indium oxide InO (I4/mmm), at 4 GPa / WC / cell volume per atom 17.4 Å^3/atom
Cd2Zn4S3Se3 (P3m1), +0.5% biaxial strain in the (10-10) plane / DFT (r2SCAN) / computed smallest valence-to-conduction band gap at the same k-point 1.147 eV
cadmium boride CdB (R-3m), on the lattice of MgB / hybrid DFT (HSE06) / computed bandgap energy 0.00 eV
periclase (MgO) / GW (G0W0 from r2SCAN) / computed smallest valence-to-conduction band gap at the same k-point 7.636 eV [lab value: band gap = 7.8 eV (rock-salt, approximate)]
Ga3BN2P2 (P-4m2), on the lattice of Al3BN2P2 / DFT (LDA) / computed smallest valence-to-conduction band gap at the same k-point 0.453 eV
L12 CrPd3 (Pm-3m) / hybrid DFT (HSE06) / mean density of states in a window of roughly ±0.4 eV centred on EF 0.819 states/eV per atom / spin polarisation in the vicinity of the Fermi level -17.81 % / highest spin magnetic moment among all atomic sites 3.847 μB
SrZnInGe2 (Imm2) / hybrid DFT (HSE06) / computed bandgap energy 0.00 eV
RhPtZnIn intermetallic (Pmmm) / DFT (r2SCAN) / a 3.506 Å / lattice constant b 4.161 Å / lattice constant c 4.228 Å / D_calc 12.88 g/cc / mean nearest-neighbour (NN) spacing 2.720 Å
Zr2Au3Ag intermetallic (P4mm) / PET-OMat-S (machine-learned potential) / VRH shear modulus G 35.17 GPa / Hill Young's modulus EH 96.80 GPa / c11 146.2 GPa / c12 133.7 GPa / c13 98.39 GPa / c33 226.6 GPa
Zr2PdAu intermetallic (Fm-3m) / TM / cell volume per atom 19.0 Å^3/atom
Rb2ZrCl2I4 (C2/m), +1.5% biaxial strain in the (001) plane, other dimensions held / hybrid DFT (HSE06) / computed smallest valence-to-conduction band gap at the same k-point 3.030 eV / strain energy 1.147 meV atom⁻¹ / average in-plane normal stress (+ tensile, − compressive) 0.292 GPa
AcCuTeO6 (P312), +1.2% shear strain between [11-20] and [0001] / hybrid DFT (HSE06) / computed bandgap energy 2.60 eV
gold gallium sulfide AuGaS2 (I-42d), on the lattice of AgGaS2 / hybrid DFT (HSE06) (remark: without LO-TO splitting) / highest Γ-point phonon frequency 348 cm^-1
calcium cadmium iodide Ca2CdI6 (C2/m) / r2SCAN+D3(BJ) / E_form -1.72 eV atom⁻¹
Sr2STe (P4/mmm), on the lattice of Ba2STe / vdW-DF-C09 (remark: without LO-TO splitting) / highest Γ-point phonon frequency 141 cm^-1
Al4GaN3O3 (Pmm2) / hybrid DFT (HSE06) / reciprocal of the direction-averaged inverse hole effective mass 0.879 m0 / VRH shear modulus G 69.36 GPa / Hill Young's modulus EH 177.3 GPa / Γ-point frequency of the computational cell's topmost phonon branch 1033 cm^-1 / energy of mixing ΔE_mix (reference states: Al5N3O3 and Ga5N3O3, both in space group Pmm2) -39.24 meV atom⁻¹ / Poisson's ratio (Hill) 0.278
LaCu2Al intermetallic (P63/mmc) / hybrid DFT (HSE06) / E_form -0.35 eV atom⁻¹
RaNaSF (P4/nmm) / HISS / c13 29.47 GPa / c33 58.35 GPa / c44 23.72 GPa / Poisson's ratio (Hill) 0.277 / longitudinal wave speed cL in a polycrystal 3.670 km/s / vt (polycrystal) 2.038 km/s
Cu2SiTe3 (Imm2) / DFT (r2SCAN) / mean density of states in a window of roughly ±0.2 eV centred on EF 0.121 states/eV per atom
Ni2InAuSn2 intermetallic (P-4m2) / SevenNet-l3i5 (machine-learned potential) / lowest q = 0 optical phonon frequency ν_opt (minus sign if imaginary) 55.81 cm^-1
Cs2LiInF6 (P-3m1), +1.5% shear strain between [11-20] and [0001] / DFT (r2SCAN) / strain energy 0.077 meV atom⁻¹ / stress in shear 0.089 GPa
Ti8CN (Fm-3m) / DFT (LDA) / mean density of states in a window of roughly ±0.4 eV centred on EF 1.209 states/eV per atom
K2Mg3SiP4 (C222) / DFT-PBEsol / bulk modulus B 27 GPa
In2GaAsSb2 (P3m1), -1.5% biaxial strain in the (0001) plane / SevenNet-0+D3(BJ) (machine-learned potential) (remark: without LO-TO splitting) / highest Γ-point phonon frequency 202 cm^-1
MgHgCdS3 (Imm2), on the lattice of MgHgZnS3 / DFT (LDA) / computed bandgap energy 1.02 eV
TiCuAl5 intermetallic (P4/mmm) / SCAN / E_form -0.26 eV atom⁻¹
rhombohedral BiAlO3 (R3c) / DFT (r2SCAN) / cell volume per atom 11.1 Å^3/atom
sodium potassium gold arsenide NaKAuAs (Ama2) / DFT (r2SCAN) (remark: without LO-TO splitting) / highest Γ-point phonon frequency 220 cm^-1
InFeB2O6 (R-3), +2% uniaxial strain along [11-20], other dimensions held / hybrid DFT (HSE06) (remark: not the ground state; without LO-TO splitting) / highest Γ-point phonon frequency 1237 cm^-1
LiTaO3 (Cmmm) / HSE03 / computed smallest valence-to-conduction band gap at the same k-point 4.188 eV [lab value: LiTaO3 (R3c): smallest direct gap = 4.9 eV (298 K)]
cadmium magnesium sulfide CdMg3S4 (Pmm2) / HSE12 / cell volume per atom 23.2 Å^3/atom
WTi2S5Te (P3m1), on the lattice of WMo2S5Te / r2SCAN+D3(BJ) / magnetization M 0.07 μB per atom